We ran HSE06 hybrid DFT on zinc substituting for gallium in hexagonal SrGaSi (P-6m2, #187) (1/8 substitution) and found that its mean density of states in a window of roughly ±0.4 eV centred on EF is 0.288 states/eV per atom.
We ran AM05 on a neutral P interstitial in MgCu2P2O8 (P1) (26-atom cell) and found that its total magnetic moment per cell is 1.002 μ_B and its maximum local spin moment is 0.386 μ_B.
When the (10-10) surface of CaPd4Ga2Al (R-3m) (5.0 Å film) is calculated with r2SCAN meta-GGA, the average nearest-neighbor distance ⟨dNN⟩ is 2.560 Å, the geometric slab thickness excluding atomic radii is 4.506 Å and the closest atom–atom distance is 2.461 Å.
We ran PBEsol+U+SOC on orthorhombic EuNiSi2 (Cmcm, #63) (remark: not the ground state) and found that its mean density of states in a window of roughly ±0.2 eV centred on EF is 0.497 states/eV per atom, its maximum local spin moment is 6.600 μ_B and its maximum magnitude of the site-projected orbital moment is 0.128 μ_B.
When an atomically thin sheet of monoclinic KOsOBr4 (C2/m, #12) (2-layer-thick film) is calculated with r2SCAN+D3(BJ), the E_vac − EF is 6.60 eV.
When orthorhombic Sn2OFBr (Cmme, #67) is calculated with HSE06 hybrid DFT, the cell parameter a is 5.684 Å, the unit-cell edge length b is 12.65 Å, the length of lattice vector c is 5.742 Å, the mass per unit volume is 5.667 g/cc, the average nearest-neighbor distance ⟨dNN⟩ is 2.488 Å and the closest atom–atom distance is 2.254 Å.
When the (101) facet of tetragonal KRh2P2 (I4/mmm, #139) (t_film = 11.1 Å) is calculated with DFT (PBEsol), the E_vac − EF is 4.42 eV.
We ran DFT (PBEsol) on monoclinic MgHg2SeTe2 (Cm, #8) (remark: without LO-TO splitting) and found that its highest phonon wavenumber at q = 0 (without LO–TO splitting) is 277 1/cm.
When the (010) surface of Hg3S2Se (Cc) (19.0 Å film) is calculated with r2SCAN meta-GGA, the average nearest-neighbor distance ⟨dNN⟩ is 2.549 Å, the geometric slab thickness excluding atomic radii is 17.45 Å and the closest atom–atom distance is 2.485 Å.
We ran r2SCAN meta-GGA on Heusler Co2MnGa and found that its mean density of states in a window of roughly ±0.4 eV centred on EF is 0.710 states/eV per atom, its spin polarization near the Fermi level is 19.03 % and its maximum local spin moment is 2.843 μ_B. Experimentally, it has an ordered moment of 3 μB (L21, for Mn).
When V substituting for Ti (6-fold site) in Ti2Ni (Fd-3m) (1 in 16) is calculated with SevenNet-l3i5 (machine-learned potential), the substitutional energy is 0.36 eV.
When Mn substituting for Nb in rock-salt NbC (Fm-3m) (1 in 16) is calculated with r2SCAN+rVV10 (remark: doubtful), the substitutional energy is 2.34 eV.
When In substituting for Bi in LaNiBi (P63/mmc) (1 in 12) is calculated with r2SCAN+SOC (remark: doubtful: it includes the strain energy of another functional's geometry), the substitutional energy is 0.96 eV.
When the (110) surface of CaAuAgIn (F-43m) (7.3 Å film) is calculated with r2SCAN meta-GGA, the surface energy γ is 0.69 J m⁻².
We ran DFT (PBEsol) on Ru3Co2RhAl6 (Cmmm) (remark: doubtful: it relaxed to a cell whose proportions differ from the given one's by over 8%) and found that its mean atomic volume is 12.6 Å³ per atom.
When SrFe2OSe2 (Pmmn) is calculated with B3LYP (remark: not the ground state; doubtful: the k-mesh, or the interpolation on it, may be too coarse), the calculated largest gap near EF is 1.047 eV and the calculated electronic gap between occupied and empty levels is 1.047 eV.
We ran HISS on the (110) facet of monoclinic Sn5S6 (C2/m, #12) (t_film = 11.8 Å) (remark: doubtful: the cells may differ in a second way, such as a distortion that only some of them made, so their differences needn't come from the stated change) and found that its ionization potential (IP) is 5.74 eV.
When phosphorus substituting for bismuth in trigonal Y3Bi2S (P-3m1, #164) (1/8 substitution) is calculated with DFT (PBEsol), the mean density of states in a window of roughly ±0.4 eV centred on EF is 0.332 states/eV per atom.
When a neutral magnesium antisite on the silicon site in rhombohedral Mg2Pt3Si (R-3m, #166) (pure-element reservoirs, 24-atom supercell) is calculated with r2SCAN meta-GGA, the formation energy E_f is 0.55 eV.
We ran BLYP on a neutral vacancy on the phosphorus sublattice (next to 3 Al and 1 Ga) in monoclinic GaAl2P2As (Cm, #8) (pure-element reservoirs, 36-atom supercell) (remark: doubtful: it includes the strain energy of another functional's geometry) and found that its formation energy E_f is 3.69 eV.
We ran r2SCAN+D3(BJ)-ATM+SOC on the (001) facet of monoclinic LuNbO4 (C2/m, #12) (t_film = 13.5 Å) and found that its ionization potential (IP) is 7.65 eV.
We ran DFT (PBEsol) on the (100) surface of Ag2InGaTe4 (I-42m) (12.5 Å film) and found that its ionization potential (IP) is 4.63 eV.
When rhombohedral Ni3Sn2 (R-3m, #166) is calculated with DFT (PBEsol), the lowest zone-center optical phonon frequency (negative if imaginary) is 89.77 1/cm.
We ran r2SCAN+rVV10 on InMnGaF6 (P312) and found that its calculated band gap is 3.05 eV.